Simulation summary

PET-OMAD-S (machine-learned potential) gives Pb3CdTe4 (lead cadmium telluride) (space group R-3m) a volume of 32 Å³ per atom. DFT (r2SCAN) gives Na5InF8 (sodium indium fluoride) (space group I-4) an energy of formation of -2.9 eV per atom. DFT (r2SCAN) gives LaScAl2O6 (lanthanum scandium aluminum oxide) (space group Imm2) (-1.6% biaxial strain in the (001) plane) a longest distance from Sc to its first shell of neighbours of 2.185 Å and a strain normal to the (001) plane of 0.970 %. HSE06+D3(BJ) gives 1T-tantalum(IV) selenide a density of states within about 0.2 eV of the Fermi level of 0.407 states/eV per atom and a mean Fermi velocity of 6.687 10⁵ m/s. rMS-RPBEl predicts that Fe3ZnGe2 (space group P6/mmm) has a density of states within about 0.2 eV of the Fermi level of 0.463 states/eV per atom, a spin polarisation near the Fermi level of -34.16 % and a largest spin moment on one atom of 1.808 μB. DFT (LDA) predicts that rosiaite-type lead metaantimonate has a hole mass (harmonic mean over directions) of 0.661 m_e. rSCAN gives intermetallic Zr2CrAg (space group P4/mmm) (+1% biaxial strain in the (001) plane) a density of states within about 0.2 eV of the Fermi level of 0.954 states/eV per atom and a mean Fermi velocity of 3.176 10⁵ m/s. hybrid DFT (HSE06) gives ZrCoNiZn (space group F222) a calculated band gap of 0.0 eV. rev-vdW-DF2 gives WSeTe (space group P-3m1) a volume of 23 Å³ per atom. DFT (LDA) gives SiH2F2 (space group C2/c) (remark: doubtful: it includes the strain energy of another functional's geometry) an energy of formation of -1.7 eV per atom. M08-SO predicts that Cs6GaBAs4 (space group C2) has a calculated smallest direct gap of 2.986 eV. DFT (PBEsol) gives Ca2ZnNSb (space group P21/m) (+1% biaxial strain in the (100) plane, other dimensions held) an energy relative to the unstrained cell of 1.589 meV/atom and a mean in-plane stress, positive in tension of 1.261 GPa. optPBE-vdW predicts that intermetallic NiAg2Cu4 (space group R3m) has a density of states within about 0.2 eV of the Fermi level of 0.434 states/eV per atom. MACE-MPA-0 (machine-learned potential) gives intermetallic MgPt8 (space group I4/mmm) an elastic constant C44 of 93.31 GPa, a Poisson's ratio (Hill average) of 0.355, a longitudinal speed of sound in a polycrystal of 4.091 km/s, a transverse speed of sound in a polycrystal of 1.937 km/s and an elastic Debye temperature of 260.1 K. hybrid DFT (HSE06) gives ZrNbSe3Te (space group Pm) (-3% biaxial strain in the (001) plane) a density of states within about 0.4 eV of the Fermi level of 0.381 states/eV per atom. HLE17 predicts that Ca2Sn4Se3S3 (space group P2/m) has a hole mass (harmonic mean over directions) of 0.243 m_e.